Relaxed structures from a DFT study of these cases:
- cleavage on the (100) plane of TaP (I41md); NbAs-type structure
- the (100) surface of TaP (I41md); NbAs-type structure, a cut that shares one atomic plane's atoms between the two sides, with Ta and P outermost on both sides

They can include metastable forms, forms that only their symmetry keeps from distorting, and reference structures, such as a clean host or a free molecule. Many lattices were held, and may come from another functional. Learned potentials proposed many of the starting structures, and made any amorphous part.

A slab (20 P and 20 Ta atoms), relaxed in r2SCAN with the first 12 atoms held:
40
Lattice="3.3228 0 0 0 11.3889 0 0 0 29.1" pbc="T T F"
P 1.661 3.794 12.896
P 0 6.641 12.896
Ta 1.661 8.54 12.896
Ta 0 11.388 12.896
P 1.661 0.946 14.557
Ta 0 2.846 14.557
Ta 1.661 5.693 14.557
P 0 9.488 14.557
P 1.661 3.794 16.219
P 0 6.641 16.219
Ta 1.661 8.54 16.219
Ta 0 11.388 16.219
P 0 6.699 6.247
Ta 0 11.029 6.296
Ta 1.661 8.601 6.378
P 1.661 0.927 7.725
Ta 1.661 5.676 7.872
Ta 0 2.85 7.994
P 0 9.432 8.025
Ta 0 0.032 9.533
P 1.661 3.783 9.54
P 0 6.584 9.551
Ta 1.661 8.493 9.627
P 1.661 0.945 11.214
Ta 0 2.849 11.223
Ta 1.661 5.672 11.222
P 0 9.507 11.231
Ta 0 2.82 17.848
P 1.661 0.926 17.889
Ta 1.661 5.692 17.87
P 0 9.507 17.893
P 1.661 3.751 19.502
P 0 6.679 19.518
Ta 1.661 8.604 19.613
Ta 0 0.05 19.655
Ta 1.661 5.589 21.019
P 1.661 1.053 21.24
Ta 0 2.953 21.244
P 0 9.561 21.198
P 1.661 4.126 22.874

A slab (20 P and 20 Ta atoms), relaxed in r2SCAN with the first 8 atoms held:
40
Lattice="3.3228 0 0 0 11.3889 0 0 0 27.5" pbc="T T F"
P 1.661 3.794 12.896
P 0 6.641 12.896
Ta 1.661 8.54 12.896
Ta 0 11.388 12.896
P 1.661 0.946 14.557
Ta 0 2.846 14.557
Ta 1.661 5.693 14.557
P 0 9.488 14.557
P 1.661 3.82 6.24
P 0 6.828 6.179
Ta 1.661 8.672 6.378
Ta 0 11.09 6.354
P 1.661 0.882 7.833
Ta 0 2.868 7.838
Ta 1.661 5.714 7.766
P 0 9.438 8.045
P 1.661 3.808 9.52
P 0 6.591 9.533
Ta 0 0.008 9.576
Ta 1.661 8.496 9.64
P 1.661 0.961 11.229
Ta 0 2.859 11.201
Ta 1.661 5.684 11.211
P 0 9.495 11.251
P 1.661 3.8 16.202
P 0 6.655 16.224
Ta 0 11.378 16.242
Ta 1.661 8.554 16.252
Ta 0 2.801 17.813
P 1.661 0.897 17.92
Ta 1.661 5.702 17.876
P 0 9.503 17.933
P 1.661 3.744 19.408
P 0 6.577 19.62
Ta 1.661 8.563 19.615
Ta 0 0.019 19.687
Ta 0 2.977 21.075
Ta 1.661 5.395 21.099
P 0 9.514 21.213
P 1.661 1.133 21.274

A slab (20 P and 20 Ta atoms), relaxed in r2SCAN with the first 12 atoms held:
40
Lattice="3.3228 0 0 0 11.3889 0 0 0 29.1" pbc="T T F"
P 1.661 3.794 12.896
P 0 6.641 12.896
Ta 1.661 8.54 12.896
Ta 0 11.388 12.896
P 1.661 0.946 14.557
Ta 0 2.846 14.557
Ta 1.661 5.693 14.557
P 0 9.488 14.557
P 1.661 3.794 16.219
P 0 6.641 16.219
Ta 1.661 8.54 16.219
Ta 0 11.388 16.219
P 1.661 4.032 6.246
Ta 0 11.379 6.539
P 0 9.388 7.843
P 1.661 1.083 7.892
Ta 0 2.977 7.89
Ta 1.661 5.608 8.039
Ta 0 0.004 9.533
P 1.661 3.794 9.617
P 0 6.674 9.576
Ta 1.661 8.578 9.558
P 1.661 0.927 11.222
Ta 0 2.824 11.243
Ta 1.661 5.708 11.241
P 0 9.5 11.234
Ta 1.661 5.687 17.843
P 1.661 0.921 17.913
Ta 0 2.826 17.854
P 0 9.502 17.913
P 1.661 3.772 19.466
P 0 6.631 19.463
Ta 0 0.011 19.627
Ta 1.661 8.528 19.601
Ta 0 2.919 21.078
Ta 1.661 5.625 21.075
P 1.661 1.093 21.246
P 0 9.497 21.346
Ta 1.661 7.999 22.51
P 0 6.201 22.912

A slab (20 P and 20 Ta atoms), relaxed in r2SCAN with the first 12 atoms held:
40
Lattice="3.3228 0 0 0 11.3889 0 0 0 29.1" pbc="T T F"
P 1.661 3.794 12.896
P 0 6.641 12.896
Ta 1.661 8.54 12.896
Ta 0 11.388 12.896
P 1.661 0.946 14.557
Ta 0 2.846 14.557
Ta 1.661 5.693 14.557
P 0 9.488 14.557
P 1.661 3.794 16.219
P 0 6.641 16.219
Ta 1.661 8.54 16.219
Ta 0 11.388 16.219
P 0 6.691 6.242
Ta 0 11.026 6.301
Ta 1.661 8.594 6.387
P 1.661 0.922 7.731
Ta 1.661 5.675 7.875
Ta 0 2.847 7.998
P 0 9.428 8.03
Ta 0 0.03 9.535
P 1.661 3.782 9.54
P 0 6.583 9.553
Ta 1.661 8.491 9.632
P 1.661 0.946 11.216
Ta 0 2.849 11.223
Ta 1.661 5.671 11.223
P 0 9.506 11.233
Ta 0 2.812 17.838
P 1.661 0.907 17.897
Ta 1.661 5.689 17.874
P 0 9.503 17.89
P 1.661 3.748 19.48
P 0 6.648 19.557
Ta 1.661 8.575 19.574
Ta 0 0.005 19.661
Ta 0 2.842 21.083
Ta 1.661 5.536 21.113
P 0 9.507 21.183
P 1.661 1.024 21.298
P 0 4.677 22.715

A slab (20 P and 20 Ta atoms), relaxed in r2SCAN with the first 8 atoms held:
40
Lattice="3.3228 0 0 0 11.3889 0 0 0 27.5" pbc="T T F"
P 1.661 3.794 12.895
P 0 6.641 12.895
Ta 1.661 8.54 12.895
Ta 0 11.388 12.895
P 1.661 0.946 14.557
Ta 0 2.846 14.557
Ta 1.661 5.693 14.557
P 0 9.488 14.557
P 0 9.577 5.486
P 1.661 6.29 5.766
P 1.661 4.051 6.207
Ta 0 7.668 7.127
Ta 1.661 10.221 7.073
P 1.661 1.104 7.912
Ta 0 3.024 7.865
Ta 1.661 5.583 8.15
Ta 0 0.037 9.51
Ta 1.661 8.592 9.483
P 0 6.713 9.632
P 1.661 3.722 9.684
P 1.661 0.905 11.21
Ta 1.661 5.706 11.244
P 0 9.504 11.177
Ta 0 2.794 11.283
Ta 0 0.011 16.208
P 0 6.6 16.242
Ta 1.661 8.489 16.169
P 1.661 3.809 16.275
P 1.661 1.019 17.82
P 0 9.416 17.768
Ta 1.661 5.731 17.942
Ta 0 2.898 17.968
Ta 0 11.277 19.302
P 0 6.799 19.54
Ta 1.661 8.719 19.587
Ta 1.661 1.973 20.325
Ta 0 4.526 20.379
P 0 9.746 21.245
P 0 0.596 21.686
P 1.661 3.883 21.966

A slab (20 P and 20 Ta atoms), relaxed in r2SCAN with the first 12 atoms held:
40
Lattice="3.3228 0 0 0 11.3889 0 0 0 29.1" pbc="T T F"
P 1.662 3.794 12.896
P 0 6.641 12.896
Ta 1.662 8.54 12.896
Ta 0 11.388 12.896
P 1.662 0.946 14.557
Ta 0 2.846 14.557
Ta 1.662 5.693 14.557
P 0 9.488 14.557
P 1.662 3.794 16.219
P 0 6.641 16.219
Ta 1.662 8.54 16.219
Ta 0 11.388 16.219
P 0 4.548 6.442
P 1.662 8.151 7.012
Ta 0 9.988 7.294
P 1.662 0.656 7.74
Ta 1.662 5.693 7.897
Ta 0 2.687 8.005
P 1.662 3.743 9.525
Ta 1.662 8.566 9.54
P 0 6.679 9.565
Ta 0 11.361 9.608
Ta 0 2.844 11.243
Ta 1.662 5.683 11.214
P 0 9.472 11.233
P 1.662 0.952 11.254
Ta 0 2.793 17.835
P 1.662 0.906 17.908
Ta 1.662 5.696 17.876
P 0 9.51 17.901
P 1.662 3.719 19.432
P 0 6.695 19.477
Ta 0 0.013 19.632
Ta 1.662 8.591 19.603
Ta 1.662 5.556 21.013
Ta 0 2.936 21.138
P 1.662 1.11 21.262
P 0 9.616 21.311
Ta 0 7.348 22.099
P 0 4.878 22.778
